We ran DFT (PBEsol) on Ba2PdO3 (space group Immm) and found that its density of states within about 0.4 eV of the Fermi energy is 0.209 states/eV per atom.
When a neutral Hf-on-Pt antisite (site 1 of 5) in MgHfPt14 (space group P4/mmm) (32-atom cell) is calculated with DFT (PBEsol), the density of states within about 0.4 eV of the Fermi energy is 0.968 states/eV per atom.
We ran revTPSS on Cr1 S2 Sb3 Se6 (space group #12) and found that its density of states within about 0.4 eV of the Fermi energy is 0.302 states/eV per atom, its spin polarisation in the vicinity of the Fermi level is -0.97 % and its largest on-site spin moment is 2.616 Bohr magnetons.
When HfTaAl₄ intermetallic (space group #216) is calculated with hybrid DFT (HSE06), the density of states within about 0.4 eV of the Fermi energy is 0.360 states/eV per atom.
We ran DFT (LDA) on a neutral missing antimony atom in yttrium antimonide Y₅Sb₃ (space group #193) (32-atom host supercell) and found that its density of states within about 0.4 eV of the Fermi energy is 0.911 states/eV per atom.
We ran DFT (PBEsol) on substitutional sodium on the tin site in Ti₃Sn intermetallic (space group #221) (site fraction 1/8) and found that its density of states within about 0.4 eV of the Fermi energy is 1.363 states/eV per atom.
We ran DFT (r2SCAN) on Sr₅Pt₂Sn intermetallic (space group #140) and found that its density of states within about 0.4 eV of the Fermi energy is 0.552 states/eV per atom.
We ran AM05 on substitutional iron on the chromium site in TaWCr₂ intermetallic (space group #225) (site fraction 1/16) and found that its density of states within about 0.4 eV of the Fermi energy is 0.610 states/eV per atom.
When Fe substituting for Rh in ScRh2Ni (space group P4/mmm) (1 in 16) is calculated with hybrid DFT (HSE06), the density of states within about 0.4 eV of the Fermi energy is 0.458 states/eV per atom, the spin polarisation in the vicinity of the Fermi level is -26.74 %, the net spin magnetization integrated over the cell is 15.68 Bohr magnetons and the largest on-site spin moment is 3.546 Bohr magnetons.
When substitutional rhenium on the silver site in L12 Pt₃Ag (space group #221) (site fraction 1/8) is calculated with DFT (r2SCAN), the density of states within about 0.4 eV of the Fermi energy is 0.869 states/eV per atom.
When Ge substituting for Al in Y6Al2O (space group Fm-3m) (25% Ge) is calculated with TM, the density of states within about 0.4 eV of the Fermi energy is 0.939 states/eV per atom.
When the tantalum carbide Ta₄C₅ (space group #87) is calculated with PBEsol+SOC, the density of states within about 0.4 eV of the Fermi energy is 0.365 states/eV per atom.
We ran hybrid DFT (HSE06) on Pt3AuSb8 (space group R-3) and found that its density of states within about 0.4 eV of the Fermi energy is 0.257 states/eV per atom.
When a neutral missing tantalum atom (site 5 of 5) in C1 N5 Ta5 W1 (space group #6) (24-atom host supercell) is calculated with hybrid DFT (HSE06), the density of states within about 0.4 eV of the Fermi energy is 0.197 states/eV per atom.
When Mg₆Rh₂Pt intermetallic (space group #164) is calculated with OFR2, the density of states within about 0.4 eV of the Fermi energy is 0.332 states/eV per atom.
When a neutral missing platinum atom (next to 3 La and 6 Sn) in LaPtSn intermetallic (space group #157) (27-atom host supercell) is calculated with HISS, the density of states within about 0.4 eV of the Fermi energy is 0.319 states/eV per atom.
We ran SCAN+rVV10 on substitutional sodium on the hafnium site in hafnium tantalum carbide HfTa₃C₂ (space group #164) (dopant: Na, 25%) and found that its density of states within about 0.4 eV of the Fermi energy is 0.512 states/eV per atom.
We ran HISS on Ag₅Al intermetallic (space group #59) and found that its density of states within about 0.4 eV of the Fermi energy is 0.243 states/eV per atom.
When Fe substituting for Si in Co2Si (space group Pnma) (1 in 8) is calculated with hybrid DFT (HSE06) (remark: doubtful: the cells may be in different spin or electronic states, so their differences needn't come from the stated change), the density of states within about 0.4 eV of the Fermi energy is 0.240 states/eV per atom, the spin polarisation in the vicinity of the Fermi level is -1.62 %, the net spin magnetization integrated over the cell is 22.75 Bohr magnetons and the largest on-site spin moment is 3.260 Bohr magnetons.
When a neutral platinum antisite on the gold site in Y₃Pt₂Au₃ intermetallic (space group #157) (24-atom host supercell) is calculated with DFT (PBEsol), the density of states within about 0.4 eV of the Fermi energy is 0.543 states/eV per atom.
We ran DFT (PBEsol) on the hafnium indium antimonide Hf₆InSb (space group #200) and found that its density of states within about 0.4 eV of the Fermi energy is 1.071 states/eV per atom.
When the barium magnesium yttrium selenide Ba₃MgY₃Se₈ (space group #166) is calculated with DFT (PBEsol), the density of states within about 0.4 eV of the Fermi energy is 0.210 states/eV per atom.
We ran HSE12 on a neutral missing palladium atom in V₆PdAl intermetallic (space group #200) (32-atom host supercell) and found that its density of states within about 0.4 eV of the Fermi energy is 0.822 states/eV per atom.
We ran WC on substitutional tantalum on the titanium site in C15 TiCr₂ (site fraction 1/8) and found that its density of states within about 0.4 eV of the Fermi energy is 0.648 states/eV per atom.
When substitutional tin on the silicon site in lanthanum rhodium silicide LaRhSi (space group #198) (site fraction 1/8) is calculated with HSEsol, the density of states within about 0.4 eV of the Fermi energy is 0.319 states/eV per atom.
We ran DFT (LDA) on substitutional tungsten on the titanium site (next to 1 Rh and 12 Ti) in Ti₅Rh intermetallic (space group #123) (site fraction 1/20) and found that its density of states within about 0.4 eV of the Fermi energy is 1.361 states/eV per atom.
We ran DFT (PBEsol) on Cu₃Ga intermetallic (space group #59) and found that its density of states within about 0.4 eV of the Fermi energy is 0.294 states/eV per atom.
When Zn substituting for Cu in V3Cu2 (space group I4/mmm) (1 in 10) is calculated with hybrid DFT (HSE06), the density of states within about 0.4 eV of the Fermi energy is 0.505 states/eV per atom.
We ran r²SCAN+D4 on a neutral In-on-Au antisite (site 2 of 3) in Au5In (space group P2/m) (36-atom cell) and found that its density of states within about 0.4 eV of the Fermi energy is 0.278 states/eV per atom.
We ran hybrid DFT (HSE06) on a neutral Rh vacancy in TaRh (space group P4/nmm) (32-atom cell) and found that its density of states within about 0.4 eV of the Fermi energy is 0.613 states/eV per atom.
When Sn substituting for W in WGe2 (space group I4/mmm) (1 in 9) is calculated with SOGGA11, the density of states within about 0.4 eV of the Fermi energy is 0.326 states/eV per atom.
When Sc₃FeAg₂ intermetallic (space group #65) is calculated with optB86b-vdW, the density of states within about 0.4 eV of the Fermi energy is 0.804 states/eV per atom.